First-principles data

harmonic transition-state theory on RPBE//rev-vdW-DF2 gives the reaction H2O2* → 2 OH* on Rh(111) precovered with 1.9 (MeCp) per nm² (surface cell area 1.57 nm²) (remark: any barrier to entering the layer is left out) a base-10 logarithm of the reaction probability per incident gas molecule at 300 °C, if not blocked by the layer of -2.7.

harmonic transition-state theory on rev-vdW-DF2 predicts that the splitting of surface-bound SiH4 into adsorbed SiH3 and one hydrogen adatom on the silicon-terminated (112) face of tetragonal MoSi2 precovered with 6.5 bromine atoms per square nanometer (surface cell area 1.24 nm²) (remark: this method missed its lab check on clean surfaces' barriers; the layer has a lower arrangement that the search missed; the surface itself rearranges; the layer rearranges into a higher form than its reference, and a lower one may exist) has a base-10 logarithm of the reaction probability per incident gas molecule at 300 °C, if not blocked by the layer of -6.3.

harmonic transition-state theory on RPBE//rev-vdW-DF2 gives the reaction Ni(PF3)4* → Ni(PF3)3* + PF3* on Al/Ni-terminated NiAl(110) a log10 γ at 300 °C, γ = reaction probability per gas-surface collision of -18.1.

harmonic transition-state theory on rev-vdW-DF2 predicts that the elementary step Co(CH2CHCH2)(CO)3* → Co(CH2CHCH2)(CO)2* + CO* on CoSi(100) (Co/Si termination) precovered with 15.4 H per nm² (surface cell area 1.56 nm²) (remark: this method missed its lab check on clean surfaces' barriers; may be too fast, as any rise to the separated fragments isn't counted) has a base-10 logarithm of the reaction probability per incident gas molecule at 300 °C, if not blocked by the layer of -2.9.

harmonic transition-state theory on rev-vdW-DF2 predicts that the reaction CH3OH* → CH3* + OH* on Mo(321) precovered with 7.2 Cl per nm² (1.11 nm² cell) (remark: this method missed its lab check on clean surfaces' barriers; any barrier to entering the layer is left out) has a base-10 logarithm of the reaction probability per incident gas molecule at 300 °C, if not blocked by the layer of -2.8.

harmonic transition-state theory on rev-vdW-DF2 predicts that Ir(CH2CHCH2)3(ads) → Ir(CH2CHCH2)2(CH2CCH2)(ads) + H(ads) on Ir(111) at a CH2CHCH2 precoverage of 3.1 nm⁻² (surface cell area 1.61 nm²) (remark: this method missed its lab check on clean surfaces' barriers; any barrier to entering the layer is left out; may be too fast, as any rise to the separated fragments isn't counted) has a base-10 logarithm of the reaction probability per incident gas molecule at 300 °C, if not blocked by the layer of -2.1.

harmonic transition-state theory on optB88-vdW//rev-vdW-DF2 gives the elementary step Al(CH3CH(CH2)CH3)3(ads) → Al(CH3CH(CH2)CH3)2(ads) + CH3CH(CH2)CH3(ads) on I-precovered Al3Sc(111) (mixed Al–Sc termination, 5.4 I nm⁻²) (surface cell area 2.03 nm²) (remark: the same calculation in rev-vdW-DF2 missed its lab check on clean surfaces' barriers; the saddle has no imaginary mode on a rigid slab; any barrier to entering the layer is left out; may be too fast, as any rise to the separated fragments isn't counted) a base-10 logarithm of the reaction probability per incident gas molecule at 300 °C, if not blocked by the layer of -6.5.

harmonic transition-state theory on rev-vdW-DF2 gives CpRu(CO)2Et* → CpRu(CO)2(C2H4)* + H* on Ru(10-15) with 4.1 C2H5 per nm² preadsorbed (surface cell area 1.69 nm²) (remark: this method missed its lab check on clean surfaces' barriers; any barrier to entering the layer is left out; may be too fast, as any rise to the separated fragments isn't counted) a base-10 logarithm of the reaction probability per incident gas molecule at 300 °C, if not blocked by the layer of 0.0.

harmonic transition-state theory on r2SCAN+rVV10//rev-vdW-DF2 gives the C54-TiSi2(111) surface step TiBr4(a) → TiBr3(a) + Br(a) (Si-terminated, 3.7 N(CH3)2/nm² preadsorbed) (surface cell area 1.36 nm²) (remark: the same calculation in rev-vdW-DF2 missed its lab check on clean surfaces' barriers; the surface itself rearranges; the layer rearranges into a higher form than its reference, and a lower one may exist; the barrier may be far too high, as the top wasn't joined to the reactant; no saddle, as the path falls straight to the products; may be too fast, as any rise to the separated fragments isn't counted) a base-10 logarithm of the reaction probability per incident gas molecule at 300 °C, if not blocked by the layer of -10.1.

harmonic transition-state theory on rev-vdW-DF2 predicts that the reaction H2* → 2 H* on Ni/Si-terminated NiSi(111) precovered with 1.9 (EtCp) per nm² (surface cell area 1.54 nm²) (remark: this method missed its lab check on clean surfaces' barriers; any barrier to entering the layer is left out) has a base-10 logarithm of the reaction probability per incident gas molecule at 300 °C, if not blocked by the layer of -3.5.

harmonic transition-state theory on r2SCAN+rVV10//rev-vdW-DF2 gives the reaction TiBr4* → TiBr3* + Br* on Al-terminated γ-TiAl(110) precovered with 6.6 C2H5 per nm² (surface cell area 1.37 nm²) (remark: the same calculation in rev-vdW-DF2 missed its lab check on clean surfaces' barriers; the barrier may be too high, as the path starts above the reactants' lowest state; the surface itself rearranges; the energy of spin polarization is rev-vdW-DF2's; the layer rearranges into a higher form than its reference, and a lower one may exist; may include a further rebuilding of the surface; the slab's lower magnetic state isn't used; may be too fast, as any rise to the separated fragments isn't counted) a base-10 logarithm of the reaction probability per incident gas molecule at 300 °C, if not blocked by the layer of -17.3.

harmonic transition-state theory on rev-vdW-DF2 gives the surface reaction Si2H6_ad → SiH3SiH2_ad + H_ad on Si-terminated NbSi2(10-12) in the presence of 6.5 coadsorbed Br per nm² (surface cell area 1.53 nm²) (remark: this method missed its lab check on clean surfaces' barriers; the saddle has no imaginary mode on a rigid slab; the surface itself rearranges; any barrier to entering the layer is left out; DFT didn't follow the whole path) a base-10 logarithm of the reaction probability per incident gas molecule at 300 °C, if not blocked by the layer of -6.7.